PBEsol on r²SCAN+rVV10 geometries predicts that a shorted capacitor of polar (Pca21) HfO2 (001) between Ti-ended TiN(111) electrodes (8 cation planes thick, rock-salt TiN strained to fit the film, abrupt single-domain model, polarization counted from cubic fluorite, with 1/2 O removed for each outermost cation at its top interface, polarized away from the top interface) (remark: the same calculation in HSE06 missed its lab check) has an electron barrier height for polarization directed away from the interface of 1.03 eV, an n-type SBH (polarization into the interface) of 1.09 eV, a φBp at the interface where P points from the electrode into the film of 3.36 eV and a hole injection barrier at the electrode to which the polarization points of 3.29 eV.
TASK on r²SCAN+rVV10 geometries predicts that a wurtzite-phase Al₀.₆₇Sc₀.₃₃N(0001) layer between two molybdenum (110) contacts held at the same potential (8 cation planes thick, ordered alloy with zigzag chains of the rarer cation, bcc Mo strained to fit the film, abrupt single-domain model, with Nb in place of the metal of the electrode's first plane at its top interface, polarized away from the top interface) (remark: the same calculation in HSE06 missed its lab check) has an electron barrier height for polarization directed away from the interface of 0.95 eV, an n-type SBH (polarization into the interface) of 1.81 eV, a φBp at the interface where P points from the electrode into the film of 3.06 eV and a hole injection barrier at the electrode to which the polarization points of 2.20 eV.
PBEsol with a finer k-mesh on r²SCAN+rVV10 geometries predicts that a slab of hexagonal wurtzite ZnO(0001) in contact on both sides with the N-terminated surface of short-circuited MoN(0001) electrodes (8-cation-layer film, MoN electrodes (NiAs structure) strained to the film's lattice, monodomain, sharp interfaces) (remark: the same calculation in HSE06 missed its lab check; an electrode reconstructed; carriers spilled into the film in r2SCAN+rVV10, so barriers and fields reflect a pinned band edge, not the interface) has an electron barrier height for polarization directed away from the interface of 0.94 eV, an n-type SBH (polarization into the interface) of 0.41 eV, a φBp at the interface where P points from the electrode into the film of -0.23 eV and a hole injection barrier at the electrode to which the polarization points of 0.31 eV.
PBEsol on r²SCAN+rVV10 geometries predicts that a short-circuited TiN(111)/Hf₀.₅Zr₀.₅O₂(001)/TiN(111) capacitor with a polar Pca2_1 film and N-terminated electrodes (8 cation layers, ordered alloy, rock-salt TiN pseudomorphic to the film, abrupt, single domain, P = 0 for cubic fluorite, 1/2 O vacancy per outermost top-interface cation, P pointing away from the top interface) (remark: the same calculation in HSE06 missed its lab check) has an electron barrier height for polarization directed away from the interface of 2.16 eV, an n-type SBH (polarization into the interface) of 3.91 eV, a φBp at the interface where P points from the electrode into the film of 1.95 eV and a hole injection barrier at the electrode to which the polarization points of 0.20 eV.
HSE06 band edges on the r²SCAN+rVV10 line-up gives a shorted capacitor of polar (Pca21) Hf0.5Zr0.5O2 (001) between W(110) electrodes (8 cation planes thick, ordered alloy, bcc W strained to fit the film, single domain, polarization counted from cubic fluorite, with Sn in place of all the outermost cations at its top interface, polarized away from the top interface) (remark: this method missed its lab check; an interface reacted) an electron barrier height for polarization directed away from the interface of 2.75 eV, an n-type SBH (polarization into the interface) of 2.53 eV, a φBp at the interface where P points from the electrode into the film of 3.02 eV and a hole injection barrier at the electrode to which the polarization points of 3.24 eV.